Computed values

USi [Pnma]; r2SCAN; mean atomic volume: 22 Å³/atom
Mn5GeO8 [Imm2]; r2SCAN; mean atomic volume: 11 Å³/atom